We ran HSE06 on neutral antisite P on the B sublattice (P_B) (next to 3 N and 1 P) in B3N2P [C222] (24-atom cell, μi = μi(pure element)) (remark: doubtful: it includes the strain energy of another functional's geometry) and found that its formation energy is 3.77 eV.

We ran r2SCAN on the (110) facet of Hf2NiC [Cmcm] (9.8 Å thick layer) and found that its work function is 3.32 eV.

We ran HSE06 on a neutral Ba-site vacancy (V_Ba) in BaYAgS2Se [Cmcm] (supercell size: 36 atoms) and found that its calculated widest gap near the Fermi level is 2.486 eV and its calculated gap between filled and empty levels is 0.000 eV.

We ran rVV10 on neutral antisite Ga on the Bi sublattice (Ga_Bi) in BiGaSnTe [R3m] (28-atom cell, μi = μi(pure element)) and found that its formation energy is 0.48 eV.